C5 Ta3 V1 W1 (space group Imm2, orthorhombic), -1% biaxial strain in the (001) plane by DFT (PBEsol) -> DOS within ~0.2 eV of E_F 0.426 states/eV per atom, energy difference ΔE with respect to the unstrained lattice 4.466 meV/atom, average in-plane stress (tensile positive) -7.002 GPa
Bi1 O2 Se2 V1 (space group P6̄m2, hexagonal) by DFT (LDA) (remark: doubtful) -> DOS within ~0.2 eV of E_F 0.599 states/eV per atom